{"compound": "Ta6VAl", "space_group": "Pm-3", "method": "r2SCAN", "sizes of spin moments (with spin-orbit coupling, V) [μB]": 1.02, "net spin moment (with spin-orbit coupling) [μB per formula unit]": 1.08}
{"compound": "In2Se3", "space_group": "I41/amd", "method": "r2SCAN+rVV10", "energy above hull [meV/atom]": 0.0, "cohesive energy [eV/atom]": 3.35, "density [g/cm³]": 5.71, "measured": "In2Se3 (phase not stated): cohesive energy 3.05 eV per atom (heats of formation), density 5.7 g/cm³"}
{"compound": "SrCa₇Mn₅Ti₃O₂₂", "space_group": "P1", "method": "r2SCAN+U", "mean electron effective mass [electron masses]": 0.95}
{"compound": "Hf₃Ga₂Al₄", "space_group": "C2/m", "method": "r2SCAN", "states at the Fermi level [per eV per atom]": 0.24}